Calculated properties

| Crystal | Symmetry | Case | Functional | Remark | Result |
|---|---|---|---|---|---|
| LaY4Ag | P4/mmm | (110) surface, 10.1 Å film | mBEEF | - | work function φ 2.89 eV |
| tetragonal Co2Cu5 | I4/mmm | - | MEAM (force field) | - | bulk elastic modulus 153 GPa |
| tetragonal RhNi4 | I4/m | (110) surface, 7.9 Å film | DFT (LDA) | doubtful: it includes the strain energy of another functional's geometry | surface formation energy 3.29 J/m² |
| orthorhombic ordered Hg0.25Zn0.75O | Pmn21 | Al replacing Hg, 1 in 4 | hybrid DFT (HSE06) | doubtful: it includes the strain energy of another functional's geometry | energy of substitution -5.96 eV |
| tetragonal ZrTiCoPd | P4mm | (110) surface, 8.3 Å film | MS-PBEl | - | calculated electronic band gap 0.00 eV |
| trigonal Rb2NaIrCl6 | P-3m1 | (11-20) surface, 7.0 Å film | hybrid DFT (HSE06) | - | CBM depth below vacuum 2.54 eV |
| rhombohedral ScHf2Rh4Zn | R-3m | (10-10) surface, 3.9 Å film | MACE-MPA-0 (machine-learned potential) | - | surface formation energy 1.76 J/m² |
| Ru2B3 | P63/mmc | Bi substituting for Ru, 1 in 16 | hybrid DFT (HSE06) | doubtful: the cell isn't fully relaxed | density of states within about 0.4 eV of the Fermi energy 0.196 states/eV per atom |
| hexagonal Mg3BN3 | - | Ge replacing B, 16.7% Ge | DFT (PBEsol) | - | total magnetization of the cell 1 μ_B; maximum local spin moment 0.179 μ_B |
| PdPtSb2 | P-3m1 | - | DFT (r2SCAN) | - | cell volume per atom 20.8 Å³ per atom |
| AuIn6Bi2 | P2/m | - | hybrid DFT (HSE06) | - | calculated electronic band gap 0.00 eV |
| Cr23C6 | Fm-3m | Lu substituting for Cr (3-fold site), 1 in 23 | MS0 | - | density of states within about 0.4 eV of the Fermi energy 0.699 states/eV per atom |